Simulation summary

r²SCAN run on a-InGaZnO4 model prepared by cooling at 3 K/ps, Ga atom (with a share of the trapped electrons; neighbours O at 1.85, 1.86 and 1.95 Å; nearest metal In at 2.62 Å; 1.54 Å from the defect) at an O vacancy (charge 0; the missing O was bonded to 2 In and 1 Ga; nearest metals Ga at 1.5 Å, In at 1.8 Å, In at 2.4 Å, Zn at 3.2 Å and Zn at 3.2 Å) (remark: not checked against measurements; a learned potential made the glass; with the core hole its sign may differ) finished: initial-state Ga 1s core-level binding energy shift relative to the Ga average in the defect-free film = 0.19 eV, defect-induced initial-state shift in the Ga 1s binding energy of the same atom = 0.23 eV